At the r²SCAN level, the (Cl_O–Oᵢ) defect complex in α-Al₂O₃ (charge -1) (remark: such values missed their lab check, which had only other elements) shows an initial-state Al 2p binding-energy shift from the perfect crystal (one atom 4.2 Å from the defect's centre) of -0.26 eV, an initial-state Al 2p binding-energy shift from the perfect crystal (one atom 4.8 Å from the defect's centre) of -0.13 eV and an initial-state Al 2p binding-energy shift from the perfect crystal (one atom 5.7 Å from the defect's centre) of -0.05 eV.